Computed values

r²SCAN+rVV10 gives CsLaNb$_2$O$_7$ (P4/mmm) a largest acousto-optic figure of merit for longitudinal sound of 7.00 10⁻¹⁵ s³/kg, a largest Brillouin figure n⁷p²/ρv of 86.8 10⁻⁹ m² s/kg, a change of the mean refractive index with pressure of 6.45 10⁻³ per GPa and a largest stress-optic coefficient of 3.83 per TPa.